TbNiIn2 (Cmcm)
functional: r²SCAN
highest phonon frequency ω_max: 199 cm-1
mean phonon frequency: 122 cm-1
first-moment Debye temperature: 233 K
widest gap in the phonon density of states: 0 cm-1
zero-point vibrational energy: 22.6 meV/atom
mass-specific isochoric heat capacity at 298 K: 0.216 J/g·K

Hf2SnC MAX phase (P63/mmc)
functional: r²SCAN
highest phonon frequency ω_max: 606 cm-1
mean phonon frequency: 241 cm-1
first-moment Debye temperature: 462 K
widest gap in the phonon density of states: 305 cm-1
zero-point vibrational energy: 44.8 meV/atom
mass-specific isochoric heat capacity at 298 K: 0.176 J/g·K

NiCuAgF6 (P-31c)
functional: r2SCAN+U
highest phonon frequency ω_max: 490 cm-1
maximum ωLO(Γ): 490 cm-1
mean phonon frequency: 256 cm-1
first-moment Debye temperature: 491 K
widest gap in the phonon density of states: 10 cm-1
zero-point vibrational energy: 47.6 meV/atom

GaMgAgSe3 (Cm)
functional: r2SCAN+rVV10
highest phonon frequency ω_max: 333 cm-1
maximum ωLO(Γ): 333 cm-1
mean phonon frequency: 157 cm-1
first-moment Debye temperature: 302 K
widest gap in the phonon density of states: 11 cm-1
zero-point vibrational energy: 29.2 meV/atom

K3PuO4(OH)2·2H2O (P21/c)
functional: r²SCAN
highest phonon frequency ω_max: 3581 cm-1
maximum ωLO(Γ): 3581 cm-1
mean phonon frequency: 755 cm-1
first-moment Debye temperature: 1448 K
widest gap in the phonon density of states: 1231 cm-1
zero-point vibrational energy: 140.4 meV/atom

FeCuAgF6 (C2/c)
functional: r2SCAN+U
highest phonon frequency ω_max: 551 cm-1
maximum ωLO(Γ): 551 cm-1
mean phonon frequency: 249 cm-1
first-moment Debye temperature: 477 K
widest gap in the phonon density of states: 27 cm-1
zero-point vibrational energy: 46.2 meV/atom

Hf7Ca2O16 (R-3)
functional: r²SCAN
highest phonon frequency ω_max: 800 cm-1
mean phonon frequency: 350 cm-1
first-moment Debye temperature: 672 K
widest gap in the phonon density of states: 43 cm-1
zero-point vibrational energy: 65.1 meV/atom
mass-specific isochoric heat capacity at 298 K: 0.303 J/g·K

tetragonal PbO
functional: r2SCAN+rVV10
highest phonon frequency ω_max: 496 cm-1
maximum ωLO(Γ): 491 cm-1
mean phonon frequency: 222 cm-1
first-moment Debye temperature: 426 K
widest gap in the phonon density of states: 38 cm-1
zero-point vibrational energy: 41.3 meV/atom

HgCu2GeTeSe3 (Cm)
functional: r2SCAN+rVV10
remark: may be too low, without LO-TO splitting
highest phonon frequency ω_max: 266 cm-1

CdLiPO4 (Pna21)
functional: r²SCAN
highest phonon frequency ω_max: 1156 cm-1
maximum ωLO(Γ): 1156 cm-1
mean phonon frequency: 436 cm-1
first-moment Debye temperature: 837 K
widest gap in the phonon density of states: 295 cm-1
zero-point vibrational energy: 81.1 meV/atom

NbFeNi2O6 (R3)
functional: r2SCAN+U
highest phonon frequency ω_max: 772 cm-1
maximum ωLO(Γ): 772 cm-1
mean phonon frequency: 357 cm-1
first-moment Debye temperature: 684 K
widest gap in the phonon density of states: 29 cm-1
zero-point vibrational energy: 66.3 meV/atom

GeTe2O6 (P21/c)
functional: r²SCAN
highest phonon frequency ω_max: 800 cm-1
maximum ωLO(Γ): 798 cm-1
mean phonon frequency: 383 cm-1
first-moment Debye temperature: 734 K
widest gap in the phonon density of states: 52 cm-1
zero-point vibrational energy: 71.1 meV/atom

Mn2Sr2BaSi4O14 (C2)
functional: r2SCAN+U
highest phonon frequency ω_max: 1076 cm-1
maximum ωLO(Γ): 1076 cm-1
mean phonon frequency: 437 cm-1
first-moment Debye temperature: 838 K
widest gap in the phonon density of states: 136 cm-1
zero-point vibrational energy: 81.2 meV/atom

GdWO4Cl (C2/m)
functional: r²SCAN
highest phonon frequency ω_max: 1005 cm-1
maximum ωLO(Γ): 1001 cm-1
mean phonon frequency: 325 cm-1
first-moment Debye temperature: 623 K
widest gap in the phonon density of states: 378 cm-1
zero-point vibrational energy: 60.4 meV/atom

KCuZrF7 (Cmcm)
functional: r²SCAN
highest phonon frequency ω_max: 644 cm-1
maximum ωLO(Γ): 644 cm-1
mean phonon frequency: 264 cm-1
first-moment Debye temperature: 507 K
widest gap in the phonon density of states: 18 cm-1
zero-point vibrational energy: 49.1 meV/atom

CuGeO3 (C2/m)
functional: r2SCAN+rVV10
highest phonon frequency ω_max: 860 cm-1
maximum ωLO(Γ): 851 cm-1
mean phonon frequency: 393 cm-1
first-moment Debye temperature: 753 K
widest gap in the phonon density of states: 34 cm-1
zero-point vibrational energy: 73.0 meV/atom

MnCs3Br5 (I4/mcm)
functional: r2SCAN+U+rVV10
highest phonon frequency ω_max: 251 cm-1
maximum ωLO(Γ): 250 cm-1
mean phonon frequency: 82 cm-1
first-moment Debye temperature: 158 K
widest gap in the phonon density of states: 69 cm-1
zero-point vibrational energy: 15.3 meV/atom

cubic perovskite BaLiH3
functional: r²SCAN
highest phonon frequency ω_max: 1085 cm-1
maximum ωLO(Γ): 993 cm-1
mean phonon frequency: 557 cm-1
first-moment Debye temperature: 1068 K
widest gap in the phonon density of states: 155 cm-1
zero-point vibrational energy: 103.6 meV/atom

C12H8MnN10 (P-1)
functional: r2SCAN+rVV10
highest phonon frequency ω_max: 3200 cm-1
mean phonon frequency: 959 cm-1
first-moment Debye temperature: 1839 K
widest gap in the phonon density of states: 871 cm-1
zero-point vibrational energy: 178.3 meV/atom
mass-specific isochoric heat capacity at 298 K: 1.01 J/g·K

BaSrAuAs (F-43m)
functional: r2SCAN+rVV10
highest phonon frequency ω_max: 156 cm-1
maximum ωLO(Γ): 156 cm-1
mean phonon frequency: 84 cm-1
first-moment Debye temperature: 162 K
widest gap in the phonon density of states: 6 cm-1
zero-point vibrational energy: 15.7 meV/atom

Ti2Nd2O5S2 (I4/mmm)
functional: r²SCAN
highest phonon frequency ω_max: 1027 cm-1
maximum ωLO(Γ): 1027 cm-1
mean phonon frequency: 304 cm-1
first-moment Debye temperature: 583 K
widest gap in the phonon density of states: 93 cm-1
zero-point vibrational energy: 56.5 meV/atom

Bi2ZnCaBa (Cmc21)
functional: r2SCAN+rVV10
remark: may be too low, without LO-TO splitting
highest phonon frequency ω_max: 220 cm-1

NaCs2AsO4 (P21/m)
functional: r²SCAN
highest phonon frequency ω_max: 837 cm-1
maximum ωLO(Γ): 836 cm-1
mean phonon frequency: 280 cm-1
first-moment Debye temperature: 536 K
widest gap in the phonon density of states: 346 cm-1
zero-point vibrational energy: 52.0 meV/atom

CaGeS2 (Pmc21)
functional: r²SCAN
highest phonon frequency ω_max: 370 cm-1
maximum ωLO(Γ): 370 cm-1
mean phonon frequency: 184 cm-1
first-moment Debye temperature: 354 K
widest gap in the phonon density of states: 21 cm-1
zero-point vibrational energy: 34.3 meV/atom